We ran DFT (LDA) on a neutral missing Mo atom (VMo) (site 1 of 2) in Mo1 N1 (No. 194) (32-atom cell, N-rich) (remark: doubtful: it includes the strain energy of another functional's geometry) and found that its formation enthalpy is -0.23 eV.
We ran DFT (PBE) on As1 O5 Ta1 (No. 129) and found that its mean electronic dielectric constant ε∞ is 4.388.